Simulation summary

With HSE, we obtain for the aluminum–yttrium complex (AlHf–YHf) in monoclinic hafnium dioxide (P21/c) (charge -1, spin 1/2, about C1 symmetry, nucleus: O with 3 Hf at 2.10 to 2.15 Å and 1 O at 2.17 Å, 2.17 Å from the atom with the most spin) (remark: this charge is never the stable one) a PAW-sphere p spin population of the atom of 0.370 electrons. Calculations on the lanthanum–vacancy complex (LaZr–VO) in baddeleyite (zirconium oxide) (charge 0, spin 1/2, on the O site with 3 Zr at a mean 2.09 Å, about C1 symmetry, nucleus: O with 4 Zr at 2.16 to 2.31 Å, 5.65 Å from the atom with the most spin) with HSE yield a PAW-sphere p spin population of the atom of 0.008 electrons.